Simulation summary

amorphous SiO2 with 4.1 OH per nm², etch step (*O)2Si(OH)2 + H2O(g) + H2O(g) → (*O)Si(OH)3 + *OH + H2O(g) (H2O breaking the Si-O back bond, with a second H2O as the proton's relay; once the site has reacted with 1 H2O), at the Si that starts bonded to O at 1.61, O at 1.63, O at 1.63 and O at 1.63 Å, whose 1.63 Å bond breaks, 1.45 nm² cell by r2SCAN+rVV10 (remark: one patch of a glass that a learned potential made; one site of one small amorphous model; the surface is metastable, as it has a lower form) -> length of the newly formed Si–O bond in the product 1.63 Å, length of the newly formed O–H bond in the product 0.98 Å
Si(100)-(2×1):H,OH in which every dimer carries one OH and one H and every OH sits on the same side of the row, etch step (*Si)2(*SiH)Si(OH) + H2O(g) → (*Si)2Si(OH)2 + *SiH2 (H2O breaking the Si-Si dimer bond), lateral cell area of 1.18 nm² by r2SCAN+rVV10 -> length of the newly formed Si-O bond in the product 1.65 Å, length of the newly formed Si-H bond in the product 1.48 Å